DFT results

| formula | space group | theory | result |
|---|---|---|---|
| tetragonal Y5RuIn4 | P4/mmm | DFT-r2SCAN | field gradient Vzz (Ru) 5.11 ×10²¹ V/m²; field gradient's asymmetry (Ru) 0.00; quadrupole coupling size (Ru) 56.9 MHz; highest NQR line (Ru) 17.1 MHz |
| triclinic CaFe2CmO6 | P-1 | r²SCAN+U | field gradient Vzz (Ca) -2.40 ×10²¹ V/m²; field gradient's asymmetry (Ca) 0.02; quadrupole coupling size (Ca) 2.36 MHz; highest NQR line (Ca) 0.507 MHz |
| tetragonal KBa4Sb3O | I4/mcm | r²SCAN+rVV10 | field gradient Vzz (K) 2.15 ×10²¹ V/m²; field gradient's asymmetry (K) 0.00; quadrupole coupling size (K) 3.13 MHz; highest NQR line (K) 1.56 MHz; field gradient Vzz (Ba) -7.97 ×10²¹ V/m²; field gradient's asymmetry (Ba) 0.99 |
| tetragonal RbLa9Ir4O24 | I4/m | DFT-r2SCAN | field gradient Vzz (Rb) -5.60 ×10²¹ V/m²; field gradient's asymmetry (Rb) 0.00; quadrupole coupling size (Rb) 18.1 MHz; highest NQR line (Rb) 9.03 MHz |
| trigonal CsRbNbCl6 | P-31c | r²SCAN+rVV10 | field gradient Vzz (Cl) 8.67 ×10²¹ V/m²; field gradient's asymmetry (Cl) 0.55; quadrupole coupling size (Cl) 17.1 MHz; highest NQR line (Cl) 8.98 MHz |
| triclinic Rb2PbRhCl8 | P-1 | r²SCAN+rVV10 | field gradient Vzz (Rh) -9.48 ×10²¹ V/m²; field gradient's asymmetry (Rh) 0.15 |
| monoclinic RbUOSe2 | P21/m | r²SCAN+rVV10 | field gradient Vzz (Rb) 3.01 ×10²¹ V/m²; field gradient's asymmetry (Rb) 0.18; quadrupole coupling size (Rb) 9.73 MHz; highest NQR line (Rb) 4.89 MHz; field gradient Vzz (O) -1.08 ×10²¹ V/m²; field gradient's asymmetry (O) 0.12 |
| rhombohedral AgZnF3 | R-3 | DFT-r2SCAN | field gradient Vzz (F) -5.44 ×10²¹ V/m²; field gradient's asymmetry (F) 0.39 |
| rhombohedral Ba3Mn2PtO9 | R-3m | r²SCAN+U | field gradient Vzz (Mn) 0.62 ×10²¹ V/m²; field gradient's asymmetry (Mn) 0.00; quadrupole coupling size (Mn) 4.96 MHz; highest NQR line (Mn) 1.49 MHz |
| orthorhombic Ba3Mg4Zn4 | Immm | DFT-r2SCAN | field gradient Vzz (Mg) -0.63 ×10²¹ V/m²; field gradient's asymmetry (Mg) 0.19; quadrupole coupling size (Mg) 3.04 MHz; highest NQR line (Mg) 0.906 MHz |
| orthorhombic Rb2AgTaS4 | Fddd | r²SCAN+rVV10 | field gradient Vzz (Ta) -4.66 ×10²¹ V/m²; field gradient's asymmetry (Ta) 0.03; quadrupole coupling size (Ta) 358 MHz; highest NQR line (Ta) 76.6 MHz; field gradient Vzz (S) 4.95 ×10²¹ V/m²; field gradient's asymmetry (S) 0.26 |
| Ti4PdBi2 | I4/mcm | DFT-r2SCAN | field gradient Vzz (Ti) 2.39 ×10²¹ V/m²; field gradient's asymmetry (Ti) 0.01; quadrupole coupling size (Ti) 14.3 MHz; highest NQR line (Ti) 3.06 MHz; field gradient Vzz (Pd) 1.31 ×10²¹ V/m²; field gradient's asymmetry (Pd) 0.38 |
| orthorhombic Pt2PdGa | Fmmm | DFT-r2SCAN | field gradient Vzz (Pd) 4.86 ×10²¹ V/m²; field gradient's asymmetry (Pd) 0.83; quadrupole coupling size (Pd) 77.5 MHz; highest NQR line (Pd) 21.1 MHz; field gradient Vzz (Ga) -4.00 ×10²¹ V/m²; field gradient's asymmetry (Ga) 0.45 |
| Ba5P3 | P63/mcm | r²SCAN+rVV10 | field gradient Vzz (P) 2.86 ×10²¹ V/m²; field gradient's asymmetry (P) 0.27 |
| hexagonal Cr4ZnAlC2 | P-6m2 | DFT-r2SCAN | field gradient Vzz (Zn) -6.75 ×10²¹ V/m²; field gradient's asymmetry (Zn) 0.01; quadrupole coupling size (Zn) 19.9 MHz; highest NQR line (Zn) 5.97 MHz; field gradient Vzz (Al) -3.32 ×10²¹ V/m²; field gradient's asymmetry (Al) 0.02 |
| orthorhombic Ca5Al | Cmmm | DFT-r2SCAN | field gradient Vzz (Al) 1.42 ×10²¹ V/m²; field gradient's asymmetry (Al) 0.32; quadrupole coupling size (Al) 5.02 MHz; highest NQR line (Al) 1.48 MHz |